Computed values

Formula; Space group; experiment; Functional; Result
Bi4Si3O12; P-43m; Bi4Si3O12 (eulytite, I-43d): density 6.6 g/cm³; PBE; "density 3.42 g/cm³; energy above competing phases 249 meV/atom; cohesive energy 4.98 eV/atom"
P2H4I3Cl; P1; -; r²SCAN+D4; density 3.23 g/cm³
SnPtTe; Pca2_1; -; r²SCAN+rVV10; "density 10.59 g/cm³; energy above competing phases -100 meV/atom; cohesive energy 4.61 eV/atom"
beta-CuB4O7; -; -; r2SCAN; "density 4.07 g/cm³; energy above competing phases 25 meV/atom; cohesive energy 6.30 eV/atom"
BeLiF3; R-3c; -; r2SCAN; "density 2.61 g/cm³; energy above competing phases 84 meV/atom; cohesive energy 4.90 eV/atom"
CrKS; P4/nmm; -; r2SCAN; "density 3.09 g/cm³; energy above competing phases 198 meV/atom; cohesive energy 3.22 eV/atom; states at Fermi level 0.05 per eV per atom"
Al2Mn3Ge3O12; Ia-3d; density 4.984 g/cm³ (garnet, X-ray density); r²SCAN+U; "density 4.96 g/cm³; energy above competing phases -13 meV/atom"
CaCo2SiAs; P4/mmm; -; r2SCAN; "density 5.56 g/cm³; energy above competing phases 144 meV/atom; cohesive energy 4.38 eV/atom; states at Fermi level 0.47 per eV per atom"
MgBaGeSe4; Ama2; -; r²SCAN+rVV10; "density 4.44 g/cm³; energy above competing phases 4 meV/atom; cohesive energy 4.00 eV/atom"
Co4UB4; P4_2/nmc; density 9.39 g/cm³ (CeCo4B4 type, X-ray diffraction); PBE; "density 9.85 g/cm³; energy above competing phases 20 meV/atom; cohesive energy 6.12 eV/atom; states at Fermi level 0.88 per eV per atom"
VKO3; Pma2; VKO3 (orthorhombic, Pbcm): density 2.848 g/cm³ (calculated from measured cell, X-ray density); r²SCAN+rVV10; "density 2.94 g/cm³; cohesive energy 5.41 eV/atom"
Be2UGe2; I4/mmm; -; PBE; "density 8.61 g/cm³; energy above competing phases 122 meV/atom; cohesive energy 4.33 eV/atom; states at Fermi level 1.20 per eV per atom"